{"formula": "gaseous Sn(SiCl3)Cl3", "case": "name: trichloro(trichlorosilyl)tin", "xc": "binary-encounter-Bethe (BEB) theory on Hartree-Fock orbitals with an ωB97M-V threshold", "remark": "not checked against measurements", "total electron-impact ionization cross section at 100 eV [Å²]": 21.8, "total electron-impact ionization cross section at 200 eV [Å²]": 16.9, "total electron-impact ionization cross section at 500 eV [Å²]": 9.64, "total electron-impact ionization cross section at 1000 eV [Å²]": 5.77}
{"formula": "gaseous OsOF4", "case": "name: tetrafluorooxoosmium", "xc": "binary-encounter-Bethe (BEB) theory on Hartree-Fock orbitals with an ωB97M-V threshold", "remark": "not checked against measurements; its ionization threshold is unsure; Hartree-Fock's electronic state may differ from DFT's", "total electron-impact ionization cross section at 100 eV [Å²]": 8.40, "total electron-impact ionization cross section at 200 eV [Å²]": 7.94, "total electron-impact ionization cross section at 500 eV [Å²]": 5.36, "total electron-impact ionization cross section at 1000 eV [Å²]": 3.44}
{"formula": "gaseous AuCl3", "case": "name: gold trichloride", "xc": "binary-encounter-Bethe (BEB) theory on Hartree-Fock orbitals with an ωB97M-V threshold", "remark": "not checked against measurements; Hartree-Fock's electronic state may differ from DFT's", "total electron-impact ionization cross section at 100 eV [Å²]": 13.4, "total electron-impact ionization cross section at 200 eV [Å²]": 10.7, "total electron-impact ionization cross section at 500 eV [Å²]": 6.34, "total electron-impact ionization cross section at 1000 eV [Å²]": 3.86}
{"formula": "gaseous GeF4(OMe2)", "case": "name: (dimethyl ether)tetrafluorogermanium", "xc": "binary-encounter-Bethe (BEB) theory on Hartree-Fock orbitals with an ωB97M-V threshold", "remark": "not checked against measurements", "total electron-impact ionization cross section at 100 eV [Å²]": 12.4, "total electron-impact ionization cross section at 200 eV [Å²]": 11.0, "total electron-impact ionization cross section at 500 eV [Å²]": 7.10, "total electron-impact ionization cross section at 1000 eV [Å²]": 4.47}
{"formula": "gaseous TiCl3(O2CH)", "case": "name: trichloro(formato)titanium", "xc": "binary-encounter-Bethe (BEB) theory on Hartree-Fock orbitals with an ωB97M-V threshold", "remark": "not checked against measurements; Hartree-Fock's electronic state may differ from DFT's", "total electron-impact ionization cross section at 100 eV [Å²]": 15.3, "total electron-impact ionization cross section at 200 eV [Å²]": 12.5, "total electron-impact ionization cross section at 500 eV [Å²]": 7.53, "total electron-impact ionization cross section at 1000 eV [Å²]": 4.61}
{"formula": "gaseous SiCl4", "case": "name: silicon tetrachloride", "xc": "binary-encounter-Bethe (BEB) theory on Hartree-Fock orbitals with an ωB97M-V threshold", "remark": "not checked against measurements", "total electron-impact ionization cross section at 100 eV [Å²]": 13.8, "total electron-impact ionization cross section at 200 eV [Å²]": 10.7, "total electron-impact ionization cross section at 500 eV [Å²]": 6.12, "total electron-impact ionization cross section at 1000 eV [Å²]": 3.67}
{"formula": "gaseous ZnCl(OSiH3)", "case": "name: chloro(siloxo)zinc", "xc": "binary-encounter-Bethe (BEB) theory on Hartree-Fock orbitals with an ωB97M-V threshold", "remark": "not checked against measurements", "total electron-impact ionization cross section at 100 eV [Å²]": 10.8, "total electron-impact ionization cross section at 200 eV [Å²]": 8.82, "total electron-impact ionization cross section at 500 eV [Å²]": 5.45, "total electron-impact ionization cross section at 1000 eV [Å²]": 3.41}
{"formula": "gaseous Me2O", "case": "name: dimethyl ether", "xc": "binary-encounter-Bethe (BEB) theory on Hartree-Fock orbitals with an ωB97M-V threshold", "remark": "not checked against measurements", "total electron-impact ionization cross section at 100 eV [Å²]": 7.18, "total electron-impact ionization cross section at 200 eV [Å²]": 5.90, "total electron-impact ionization cross section at 500 eV [Å²]": 3.54, "total electron-impact ionization cross section at 1000 eV [Å²]": 2.17}
{"formula": "gaseous AlH2(NH2)", "case": "name: amidodihydridoaluminium", "xc": "binary-encounter-Bethe (BEB) theory on Hartree-Fock orbitals with an ωB97M-V threshold", "remark": "not checked against measurements", "total electron-impact ionization cross section at 100 eV [Å²]": 6.11, "total electron-impact ionization cross section at 200 eV [Å²]": 4.66, "total electron-impact ionization cross section at 500 eV [Å²]": 2.65, "total electron-impact ionization cross section at 1000 eV [Å²]": 1.59}
{"formula": "gaseous SiCl3(OtBu)", "case": "name: (tert-butoxy)trichlorosilane", "xc": "binary-encounter-Bethe (BEB) theory on Hartree-Fock orbitals with an ωB97M-V threshold", "remark": "not checked against measurements", "total electron-impact ionization cross section at 100 eV [Å²]": 21.8, "total electron-impact ionization cross section at 200 eV [Å²]": 17.4, "total electron-impact ionization cross section at 500 eV [Å²]": 10.2, "total electron-impact ionization cross section at 1000 eV [Å²]": 6.18}
{"formula": "gaseous BCl2(NH2)", "case": "name: aminodichloroborane", "xc": "binary-encounter-Bethe (BEB) theory on Hartree-Fock orbitals with an ωB97M-V threshold", "remark": "not checked against measurements", "total electron-impact ionization cross section at 100 eV [Å²]": 9.80, "total electron-impact ionization cross section at 200 eV [Å²]": 7.72, "total electron-impact ionization cross section at 500 eV [Å²]": 4.49, "total electron-impact ionization cross section at 1000 eV [Å²]": 2.71}
{"formula": "gaseous CF2BrCF2Br", "case": "name: 1,2-dibromotetrafluoroethane", "xc": "binary-encounter-Bethe (BEB) theory on Hartree-Fock orbitals with an ωB97M-V threshold", "remark": "not checked against measurements", "total electron-impact ionization cross section at 100 eV [Å²]": 13.0, "total electron-impact ionization cross section at 200 eV [Å²]": 11.1, "total electron-impact ionization cross section at 500 eV [Å²]": 6.92, "total electron-impact ionization cross section at 1000 eV [Å²]": 4.32}
{"formula": "gaseous AlCl3(NH3)", "case": "name: amminetrichloroaluminium", "xc": "binary-encounter-Bethe (BEB) theory on Hartree-Fock orbitals with an ωB97M-V threshold", "remark": "not checked against measurements", "total electron-impact ionization cross section at 100 eV [Å²]": 14.0, "total electron-impact ionization cross section at 200 eV [Å²]": 10.9, "total electron-impact ionization cross section at 500 eV [Å²]": 6.23, "total electron-impact ionization cross section at 1000 eV [Å²]": 3.74}
{"formula": "gaseous ZnEt(NCO)", "case": "name: ethyl(isocyanato)zinc", "xc": "binary-encounter-Bethe (BEB) theory on Hartree-Fock orbitals with an ωB97M-V threshold", "remark": "not checked against measurements", "total electron-impact ionization cross section at 100 eV [Å²]": 11.9, "total electron-impact ionization cross section at 200 eV [Å²]": 10.1, "total electron-impact ionization cross section at 500 eV [Å²]": 6.37, "total electron-impact ionization cross section at 1000 eV [Å²]": 4.02}
{"formula": "gaseous SeO2F", "case": "name: fluorodioxoselenium", "xc": "binary-encounter-Bethe (BEB) theory on Hartree-Fock orbitals with an ωB97M-V threshold", "remark": "not checked against measurements; its ionization threshold is unsure", "total electron-impact ionization cross section at 100 eV [Å²]": 6.07, "total electron-impact ionization cross section at 200 eV [Å²]": 5.39, "total electron-impact ionization cross section at 500 eV [Å²]": 3.45, "total electron-impact ionization cross section at 1000 eV [Å²]": 2.17}
{"formula": "gaseous WO2Br2", "case": "name: dibromodioxotungsten", "xc": "binary-encounter-Bethe (BEB) theory on Hartree-Fock orbitals with an ωB97M-V threshold", "remark": "not checked against measurements; Hartree-Fock's electronic state may differ from DFT's", "total electron-impact ionization cross section at 100 eV [Å²]": 12.5, "total electron-impact ionization cross section at 200 eV [Å²]": 10.2, "total electron-impact ionization cross section at 500 eV [Å²]": 6.09, "total electron-impact ionization cross section at 1000 eV [Å²]": 3.72}